Calculated properties

According to DFT (r2SCAN), baddeleyite-type hafnium oxide (-3.6% uniaxial strain parallel to [100]) has a computed band gap E$_g$ of 4.66 eV. As measured, unstrained HfO2 (monoclinic, P21/c) has a band gap of 5.7 eV.